Calculated properties

compound & space group & theory & mean distance from S to its 3 nearest neighbours [Å] & mean distance from Te to its 3 nearest neighbours [Å] \\
\hline
ordered SnTe₀.₁₂₅S₀.₈₇₅ & Cm & r2SCAN+rVV10 & 2.646 & 2.918 \\